{"compound": "MnPtSb", "space_group": "F-43m", "method": "r2SCAN", "interband ε2 (0.5 eV)": 17, "interband ε2 (0.75 eV)": 25, "interband ε2 (1 eV)": 9.6, "interband ε2 (1.25 eV)": 4.6, "interband ε2 (1.5 eV)": 3.0, "interband ε2 (2 eV)": 4.8}